Calculated properties

According to r²SCAN+rVV10, a single O2 molecule on a suspended h-BN monolayer with a two-ring decavacancy whose 8 edge atoms are each saturated by a single H (saddle-point configuration for permeation, upper denotes one of the optimized defect's two different faces) (remark: the molecule can also react with the sheet) has a height of its centre of mass above the sheet's mid-plane of -0.17 Å, a lateral distance of its centre of mass from the defect's centre of 0.15 Å, an acute angle between the molecule's axis and the sheet's normal of 19 degrees, a Bader charge of the molecule of -0.03 e, a shortest distance from the molecule's O to the sheet's H of 2.39 Å and a O-O bond length in the molecule of 1.225 Å.